Computed values

TiPtCuAl (F-43m), neutral Ti-on-Pt antisite, 32-atom cell
functional: vdW-DF3-opt1
density of states within about 0.4 eV of the Fermi energy: 0.661 states/eV per atom

TaCr2 (Fd-3m)
functional: r2SCAN+rVV10
density of states within about 0.4 eV of the Fermi energy: 0.964 states/eV per atom

Hf2AlGe4 (P-4m2), Hf-site Nb, 1 in 8
functional: HSE06
density of states within about 0.4 eV of the Fermi energy: 0.212 states/eV per atom

Ag3GaBi3S8 (R-3m), neutral O interstitial, 30-atom cell
functional: SCAN+rVV10
density of states within about 0.4 eV of the Fermi energy: 0.272 states/eV per atom